crystal	case	functional	remark	result
non-crystalline In–Ga–Zn oxide with [In]:[Ga]:[Zn] = 1:2:1	In atom (bonded to 6 O; 3.95 Å from the defect) at an O vacancy (charge +2; the missing O was bonded to 3 Ga; nearest metals Ga at 2.5 Å, Ga at 2.6 Å, Ga at 2.8 Å, Zn at 3.5 Å and Ga at 3.6 Å)	HSE06 on r²SCAN geometries	such values missed their lab check, which had only other elements; a learned potential made the glass; includes a lasting rearrangement of the glass	quadrupole coupling constant C_Q of ¹¹⁵In 210 MHz
low-density amorphous structure of InGaZnO$_{4}$ at 5.24 grams per cubic centimetre	In atom (bonded to 5 O; 3.09 Å from the defect) at an O vacancy (charge 0; the missing O was bonded to 1 In, 1 Ga and 1 Zn; nearest metals Zn at 1.6 Å, Ga at 1.8 Å, In at 2.5 Å, Zn at 2.6 Å and In at 3.1 Å)	LAK on r²SCAN geometries	such values missed their lab check, which had only other elements; a learned potential made the glass; the sign means little, as η is near 1	quadrupole coupling constant C_Q of ¹¹⁵In -157 MHz
non-crystalline In–Ga–Zn oxide with [In]:[Ga]:[Zn] = 3:1:1	In atom (bonded to 5 O; 3.88 Å from the defect) at an O vacancy (charge +2; the missing O was bonded to 2 In, 1 Ga and 1 Zn; nearest metals Zn at 2.1 Å, In at 2.5 Å, In at 2.5 Å, Ga at 2.7 Å and In at 3.5 Å)	r2SCAN	such values missed their lab check, which had only other elements; a learned potential made the glass; includes a lasting rearrangement of the glass	quadrupole coupling constant C_Q of ¹¹⁵In 259 MHz; η (EFG) 0.66
non-crystalline In–Ga–Zn oxide with [In]:[Ga]:[Zn] = 3:1:2	In atom (bonded to 6 O at 2.07 to 2.40 Å), undefected host, quenched structure no. 6	r²SCAN with semicore states	such values missed their lab check, which had only other elements; a learned potential made the glass	quadrupole coupling constant C_Q of ¹¹⁵In 316 MHz
non-crystalline In–Ga–Zn oxide with [In]:[Ga]:[Zn] = 2:1:1	In atom (bonded to 6 O at 2.10 to 2.40 Å), undefected host, quenched structure no. 4	r2SCAN	such values missed their lab check, which had only other elements; a learned potential made the glass	quadrupole coupling constant C_Q of ¹¹⁵In -84 MHz; η (EFG) 0.45
non-crystalline In-Ga oxide of metal composition In:Ga = 3:1	In atom (bonded to 5 O; to 6 O without the defect; 2.77 Å from the defect) at interstitial H (charge +1; as a hydroxyl; nearest metals In at 2.7 Å, In at 2.8 Å, In at 2.8 Å, In at 3.0 Å and In at 3.0 Å)	HSE06 on r²SCAN geometries	such values missed their lab check, which had only other elements; a learned potential made the glass; includes a lasting rearrangement of the glass	quadrupole coupling constant C_Q of ¹¹⁵In 153 MHz
amorphous In-Ga oxide (In:Ga = 1:5)	In atom (bonded to 5 O; 3.03 Å from the defect) at an O vacancy (charge +2; the missing O was bonded to 3 Ga; nearest metals Ga at 2.0 Å, Ga at 2.1 Å, Ga at 2.5 Å, In at 3.0 Å and Ga at 3.3 Å)	r2SCAN	such values missed their lab check, which had only other elements; a learned potential made the glass; the sign means little, as η is near 1	quadrupole coupling constant C_Q of ¹¹⁵In 189 MHz; η (EFG) 0.93
non-crystalline In–Ga–Zn oxide with [In]:[Ga]:[Zn] = 2:1:2	In atom (bonded to 5 O; to 6 O without the defect; 3.16 Å from the defect) at an O vacancy (charge 0; the missing O was bonded to 2 Ga and 1 Zn; nearest metals Ga at 1.4 Å, Ga at 1.7 Å, Zn at 2.0 Å, Zn at 3.0 Å and In at 3.2 Å)	HSE06 on r²SCAN geometries	such values missed their lab check, which had only other elements; a learned potential made the glass	quadrupole coupling constant C_Q of ¹¹⁵In -293 MHz
non-crystalline In–Ga–Zn oxide with [In]:[Ga]:[Zn] = 3:2:1	In atom (bonded to 5 O; 3.74 Å from the defect) at an O vacancy (charge +2; the missing O was bonded to 2 In and 1 Ga; nearest metals In at 2.0 Å, In at 2.4 Å, Ga at 2.6 Å, Ga at 3.0 Å and Ga at 3.4 Å)	LAK on r²SCAN geometries	such values missed their lab check, which had only other elements; a learned potential made the glass; the sign means little, as η is near 1	quadrupole coupling constant C_Q of ¹¹⁵In -149 MHz
amorphous In-Ga oxide (In:Ga = 2:1)	In atom (bonded to 5 O; to 6 O without the defect; 3.30 Å from the defect) at interstitial H (charge +1; as a hydroxyl; nearest metals Ga at 2.3 Å, Ga at 2.5 Å, In at 2.7 Å, In at 3.1 Å and In at 3.3 Å)	r2SCAN	such values missed their lab check, which had only other elements; a learned potential made the glass; includes a lasting rearrangement of the glass	quadrupole coupling constant C_Q of ¹¹⁵In 230 MHz; η (EFG) 0.87
non-crystalline In–Ga–Zn oxide with [In]:[Ga]:[Zn] = 2:2:1	In atom (bonded to 6 O; 2.95 Å from the defect) at interstitial H (charge -1; as a hydroxyl; nearest metals Zn at 2.5 Å, In at 2.7 Å, Zn at 2.7 Å, In at 3.0 Å and Ga at 3.1 Å)	r2SCAN	such values missed their lab check, which had only other elements; a learned potential made the glass; metals trap two of the electrons, and in HSE06 such forms are almost never as stable as charge +1	quadrupole coupling constant C_Q of ¹¹⁵In -228 MHz; η (EFG) 0.09
non-crystalline In–Ga–Zn oxide with [In]:[Ga]:[Zn] = 4:2:3	In atom (bonded to 6 O; 3.67 Å from the defect) at an O vacancy (charge +2; the missing O was bonded to 4 In; nearest metals In at 2.3 Å, In at 2.3 Å, In at 2.6 Å, In at 2.6 Å and In at 3.3 Å)	HSE06 on r²SCAN geometries	such values missed their lab check, which had only other elements; a learned potential made the glass	quadrupole coupling constant C_Q of ¹¹⁵In -300 MHz
non-crystalline In-Zn oxide of metal composition In:Zn = 5:1	In atom (bonded to 5 O; 3.87 Å from the defect) at interstitial H (charge +1; as a hydroxyl; nearest metals Zn at 2.6 Å, In at 2.7 Å, Zn at 2.8 Å, In at 2.9 Å and In at 3.2 Å)	r2SCAN	such values missed their lab check, which had only other elements; a learned potential made the glass	quadrupole coupling constant C_Q of ¹¹⁵In -143 MHz; η (EFG) 0.28
non-crystalline In–Ga–Zn oxide with [In]:[Ga]:[Zn] = 10:1:1	In atom (bonded to 6 O; 2.99 Å from the defect) at an O vacancy holding two H (charge 0; as two H on metals; the missing O was bonded to 3 In; nearest metals In at 1.7 Å, In at 2.3 Å, In at 2.3 Å, In at 3.1 Å and In at 3.6 Å)	LAK on r²SCAN geometries	such values missed their lab check, which had only other elements; a learned potential made the glass	quadrupole coupling constant C_Q of ¹¹⁵In 184 MHz
non-crystalline In-Zn oxide of metal composition In:Zn = 1:2	In atom (bonded to 4 O; to 5 O without the defect; 2.61 Å from the defect) at an O vacancy holding one H (charge +1; as H on metal; the missing O was bonded to 3 In and 1 Zn; nearest metals Zn at 2.1 Å, In at 2.1 Å, In at 2.6 Å, In at 3.1 Å and In at 3.2 Å)	HSE06 on r²SCAN geometries	such values missed their lab check, which had only other elements; a learned potential made the glass	quadrupole coupling constant C_Q of ¹¹⁵In 321 MHz
non-crystalline In-Zn oxide of metal composition In:Zn = 1:3	In atom (bonded to 5 O; 2.85 Å from the defect) at interstitial H (charge +1; as a hydroxyl; nearest metals Zn at 2.4 Å, Zn at 2.5 Å, Zn at 2.6 Å, In at 2.7 Å and Zn at 2.8 Å)	LAK on r²SCAN geometries	such values missed their lab check, which had only other elements; a learned potential made the glass; includes a lasting rearrangement of the glass	quadrupole coupling constant C_Q of ¹¹⁵In -241 MHz
non-crystalline In-Zn oxide of metal composition In:Zn = 1:1	In atom (with a share of the trapped electrons; neighbours O at 2.13, 2.15 and 2.25 Å; nearest metal Zn at 2.82 Å; 5.15 Å from the defect) at an O vacancy holding one H (charge -1; as H on metal; the missing O was bonded to 2 In and 1 Zn; nearest metals In at 1.9 Å, Zn at 2.1 Å, In at 2.2 Å, In at 3.2 Å and Zn at 3.6 Å)	r2SCAN	such values missed their lab check, which had only other elements; a learned potential made the glass; the structure isn't a minimum in HSE06; it may ionize in a larger cell; metals trap two of the electrons, and in HSE06 such forms are almost never as stable as charge +1	quadrupole coupling constant C_Q of ¹¹⁵In 344 MHz; η (EFG) 0.81
non-crystalline In-Zn oxide of metal composition In:Zn = 2:1	In atom (bonded to 4 O and 1 H; to 5 O without the defect; 1.88 Å from the defect) at an O vacancy holding two H (charge 0; as two H on metals; the missing O was bonded to 2 In and 2 Zn; nearest metals In at 2.1 Å, Zn at 2.2 Å, Zn at 2.3 Å, In at 2.3 Å and Zn at 3.3 Å)	r2SCAN	such values missed their lab check, which had only other elements; a learned potential made the glass	quadrupole coupling constant C_Q of ¹¹⁵In 260 MHz; η (EFG) 0.34
non-crystalline In–Ga–Zn oxide with [In]:[Ga]:[Zn] = 5:1:3	In atom (bonded to 5 O; 2.66 Å from the defect) at an O vacancy holding one H (charge +1; as H on metal; the missing O was bonded to 3 In and 1 Zn; nearest metals In at 2.0 Å, In at 2.2 Å, Zn at 2.2 Å, In at 2.7 Å and In at 3.5 Å)	LAK on r²SCAN geometries	such values missed their lab check, which had only other elements; a learned potential made the glass	quadrupole coupling constant C_Q of ¹¹⁵In -45 MHz
am-In$_{2}$O$_{3}$	In atom (bonded to 4 O and 2 H; to 6 O without the defect; 1.84 Å from the defect) at an O vacancy holding two H (charge 0; as two H on metals; the missing O was bonded to 4 In; nearest metals In at 1.8 Å, In at 2.4 Å, In at 2.5 Å, In at 3.1 Å and In at 3.7 Å)	r2SCAN	such values missed their lab check, which had only other elements; a learned potential made the glass	quadrupole coupling constant C_Q of ¹¹⁵In -236 MHz; η (EFG) 0.82
non-crystalline In-Ga oxide of metal composition In:Ga = 1:2	In atom (bonded to 6 O at 2.01 to 2.55 Å), undefected host, quenched structure no. 1	r²SCAN with semicore states	such values missed their lab check, which had only other elements; a learned potential made the glass	quadrupole coupling constant C_Q of ¹¹⁵In -265 MHz
amorphous In-Ga-Zn oxide (In:Ga:Zn = 1:3:6)	In atom (bonded to 5 O; 2.71 Å from the defect) at interstitial H (charge -1; as H on metal; nearest metals Ga at 1.6 Å, Zn at 2.1 Å, In at 2.7 Å, Zn at 3.2 Å and Ga at 3.3 Å)	r2SCAN	such values missed their lab check, which had only other elements; a learned potential made the glass; usually not the lowest form at this charge; includes a lasting rearrangement of the glass	quadrupole coupling constant C_Q of ¹¹⁵In -246 MHz; η (EFG) 0.89
non-crystalline In–Ga–Zn oxide with [In]:[Ga]:[Zn] = 1:1:4	In atom (bonded to 6 O; 3.29 Å from the defect) at interstitial H (charge -1; as H on metal; nearest metals In at 1.8 Å, Ga at 2.4 Å, Zn at 2.6 Å, Zn at 2.7 Å and Ga at 3.3 Å)	HSE06 on r²SCAN geometries	such values missed their lab check, which had only other elements; a learned potential made the glass; usually not the lowest form at this charge	quadrupole coupling constant C_Q of ¹¹⁵In 208 MHz
non-crystalline In-Ga oxide of metal composition In:Ga = 1:1	In atom (neighbours O at 2.08, 2.13, 2.14, 2.17, 2.23 and 2.27 Å; nearest metal Ga at 2.98 Å; 3.66 Å from the defect) at an O vacancy (charge +2; the missing O was bonded to 2 In and 1 Ga; nearest metals In at 2.1 Å, In at 2.4 Å, Ga at 2.6 Å, Ga at 3.6 Å and In at 3.7 Å)	LAK on r²SCAN geometries	such values missed their lab check, which had only other elements; a learned potential made the glass; includes a lasting rearrangement of the glass	quadrupole coupling constant C_Q of ¹¹⁵In -139 MHz; η (EFG) 0.42
non-crystalline In–Ga–Zn oxide with [In]:[Ga]:[Zn] = 1:1:2	In atom (with a share of the trapped electrons; neighbours O at 2.11, 2.15, 2.42 and 2.63 Å; nearest metal Zn at 2.56 Å; 1.63 Å from the defect) at an O vacancy (charge 0; the missing O was bonded to 1 In and 3 Zn; nearest metals In at 1.6 Å, Zn at 1.8 Å, Zn at 2.3 Å, Zn at 2.4 Å and Ga at 3.6 Å)	r2SCAN	such values missed their lab check, which had only other elements; a learned potential made the glass; the sign means little, as η is near 1	quadrupole coupling constant C_Q of ¹¹⁵In 344 MHz; η (EFG) 0.92
amorphous In-Ga-Zn oxide (In:Ga:Zn = 4:1:1)	In atom (bonded to 5 O; to 6 O without the defect; 2.55 Å from the defect) at an O vacancy holding one H (charge -1; as H on metal; the missing O was bonded to 3 In and 1 Zn; nearest metals Ga at 1.7 Å, In at 1.7 Å, In at 2.5 Å, In at 2.9 Å and Zn at 3.2 Å)	LAK on r²SCAN geometries	such values missed their lab check, which had only other elements; a learned potential made the glass; metals trap two of the electrons, and in HSE06 such forms are almost never as stable as charge +1	quadrupole coupling constant C_Q of ¹¹⁵In 397 MHz